Computed values

In2Te (indium telluride) (space group No. 164) was studied in derived from r2SCAN, and from the RPA on the lowest face (on RPBE's orbitals, with r2SCAN's relaxation), where its Griffith toughness by the RPA equals 0.16 MPa √m. Within r²SCAN, a (111)-oriented surface of Ca24Ti3SnO32 (calcium titanium tin oxide) (space group No. 221) is found to have a surface energy of 1.84 J/m2. Within DD-RSH-CAM with spin-orbit coupling, Cd4Te3Se (space group No. 25) is found to have a computed band gap of 1.55 eV. Within r²SCAN, Ti3FeAs2 (space group Pmc21) is found to have a largest atomic moment of 2.40 μB, a magnetisation of 0.00 T, a size of the spin polarisation at Fermi level of 0.00 % and a lead of parallel spins over the best other order of -10 meV per magnetic atom. Within HSE06, Mg2VO3 (magnesium vanadium oxide) (space group No. 139) is found to have a largest atomic moment of 2.17 μB, a magnetisation of 0.00 T and a lead of parallel spins over the best other order of -214 meV per magnetic atom. Within r2SCAN+rVV10, a (101)-oriented surface of Ag8Hg16In7ZrSe32 (space group No. 1) is found to have a surface energy of 0.38 J/m2. Within PBEsol, a (10-10)-oriented surface of Ti5Si3C (space group No. 193) is found to have a surface energy of 2.27 J/m2. Tb5BS4 (space group No. 87) was studied in r2SCAN+rVV10, where its share of the equilibrium shape on {001} equals 35 %. Within r2SCAN+rVV10, Cd2OS (space group No. 122) is found to have a bulk modulus of 84 GPa. Within r²SCAN, Ti6PdZn intermetallic (space group No. 200) is found to have a formation energy of -0.23 eV/atom. NaFe6Ge6 (sodium iron germanide) (space group No. 191) was studied in r²SCAN, where its density equals 7.26 g/cm³, its energy above competing phases equals 30 meV/atom, its cohesive energy equals 4.08 eV/atom and its states at Fermi level equals 0.35 per eV per atom. Within an optimally tuned hybrid (PBE-based), SrPbTi2O6 (strontium lead titanium oxide) (space group No. 38) is found to have a tuned share of exact exchange at short range of 19.5 % and a spread of the Wannier function that it's tuned on of 2.30 Å². Cu16InAl15Se24S8 (space group No. 1) (gap: own, wavelength: 589, thickness: 500) was studied in r2SCAN with independent particles and B3LYP's gap, where its spread of the onset of absorption between polarisations equals 0.19 eV, its absorption coefficient at 589 nm equals 0.00 per μm, its limiting solar efficiency of a film 500 nm thick equals 10.5 % and its electronic permittivity by independent particles equals 5.83. Within r²SCAN, Nb4FeP (niobium iron phosphide) (space group No. 124) is found to have a net magnetic moment of 0.21 μB/atom. Within r2SCANh, Ca4CuGa3 intermetallic (space group No. 25) is found to have a volume of 25.7 Å³/atom. Within r2SCAN+U (on a learned potential's structures, which DFT didn't relax again where its forces were small, with any size correction from that potential's own relaxations), rhombohedral BiFeO3 (space group No. 161) (ion: Cu, by: interstitial, directions: 1) (remark: here with no correction for the supercell's size) is found to have a migration barrier for interstitial Cu along the easiest path of 0.835 eV. Ca7MgTi16O40 (space group Fmm2) was studied in r2SCANh, where its computed band gap equals 4.51 eV. Sc6Rh7Al16 (space group Fm-3m) was studied in r2SCAN+rVV10, where its net magnetic moment equals 0.00 μB/atom. The (221) surface of B2 YRh (space group Pm-3m) was studied in LDA, where its surface energy equals 1.66 J/m2. Within DD-RSH-CAM with spin-orbit coupling, BiInO3 (space group Pna21) is found to have a computed excess of the least direct gap over the band gap by DD-RSH-CAM of 0.09 eV. Within r²SCAN, Hf15Bi (space group P-6m2) (no spin) is found to have a computed band gap of 0.00 eV. A (0001)-oriented surface of CaIr2O6 (calcium iridium oxide) (space group No. 162) was studied in r²SCAN, where its ionization energy equals 5.89 eV. Within a learned potential, on slabs that it relaxed and DFT didn't, LaNi2PtB (space group Imma) is found to have a mean surface energy of the equilibrium shape, from slabs that a learned potential relaxed and DFT didn't of 1.84 J/m², a share of the equilibrium shape on its main form of face, from slabs that a learned potential relaxed and DFT didn't of 35 %, a flatness of the equilibrium shape, from slabs that a learned potential relaxed and DFT didn't of 1.145, an elongation of the equilibrium shape, from slabs that a learned potential relaxed and DFT didn't of 1.07 and a sphericity of the equilibrium shape, from slabs that a learned potential relaxed and DFT didn't of 0.96. Within r2SCAN+rVV10, a (100)-oriented surface of defect chalcopyrite ZnAl2Se4 is found to have a surface energy of 0.71 J/m2. Within r²SCAN, Gd3YMo6O24 (gadolinium yttrium molybdenum oxide) (space group No. 1) is found to have a bulk modulus of 77 GPa. Cu2HgSnTe3S (space group Cm) was studied in HSE06, where its computed least direct gap equals 0.42 eV and its computed band gap with spin-orbit coupling equals 0.22 eV. LaIr4B4 (lanthanum iridium boride) (space group No. 86) was studied in r²SCAN, where its formation energy equals -0.64 eV/atom. Within r2SCAN+rVV10, a (121)-oriented surface of BeCdGe2As4 (space group No. 82) is found to have a surface energy of 0.81 J/m2. A neutral In vacancy in In2TeS4 (space group I4/m) was studied in r2SCAN+rVV10, where its change of the net moment by a vacancy equals 1 μB. Within r²SCAN, La2Pd6Zn (space group P-3m1) is found to have a formation energy of -0.80 eV/atom. Within r2SCAN+rVV10, the (001) surface of Sn5S7 (space group C2/m) is found to have a surface energy of 0.20 J/m2. Within RPBE, a (100)-oriented surface of Ti4MoIr3 intermetallic (space group No. 139) is found to have an adsorption energy of H by RPBE of -1.006 eV.